W2Al5 [P4/mbm], neutral aluminum vacancy (VAl) (site 2 of 2), cell size N_atoms = 42 by DFT (PBEsol) (remark: doubtful: a label or description may not fit the structure that was computed) → mean density of states in a window of roughly ±0.4 eV centred on EF 0.472 states/eV per atom
Mg3CdZn3O7 [Cm], neutral Mg vacancy (site 1 of 3), 28-atom cell, from the pure elements by r2SCAN meta-GGA → energy of formation 8.7 eV
In6AlAs6Sb [R3m], neutral antisite arsenic on the indium sublattice (AsIn) (site 3 of 6), cell size N_atoms = 42 by DFT (PBEsol) (remark: doubtful: it relaxed to a cell whose proportions differ from the given one's by over 8%) → net spin magnetic moment per cell 0.209 Bohr magnetons, maximum atom-resolved spin moment 0.039 Bohr magnetons
CdZn2STe2 [Cm] by DFT (PBEsol) → average volume per atom 27 Å³/atom
sodalite-type Cd4Al6O12S, neutral oxygen vacancy (VO), relative to the pure elements, supercell of 46 atoms by r2SCAN meta-GGA → energy of formation 5.8 eV
MnRhCoGa [F-43m] by PBEsol+DMFT → max. long-lived d moment (PM state) 3.573 Bohr magnetons, largest unscreened (instantaneous) d-shell local moment 3.736 Bohr magnetons
V3Cr [P4/mmm] by HISS → average volume per atom 12 Å³/atom
ScZr2Zn6 [P6/mmm] by PET-MAD-S 1.6 (machine-learned potential) → formation energy from the elements -0.4 eV per atom
RbAgZnS2 [Cmme] by r2SCAN meta-GGA → electron effective mass m* 0.37 m₀
Cu7Zn2 [P-62m], neutral Cu vacancy (12-fold site), 27-atom cell by HSE06 hybrid DFT → mean density of states in a window of roughly ±0.4 eV centred on EF 0.227 states/eV per atom
Co3Pd [I4/mmm] by DFT (PBEsol) → mean density of states in a window of roughly ±0.4 eV centred on EF 1.061 states/eV per atom, spin polarisation near the Fermi level -68.71 %, GH 100.3 GPa, VRH Young's modulus 261.9 GPa, elastic tensor component C11 297.3 GPa, elastic tensor component C12 195.3 GPa
NbMo3(110) surface [Fm-3m], film 4.5 angstroms in thickness by r2SCAN+D3(BJ)-ATM → surface energy γ 3.1 J/m2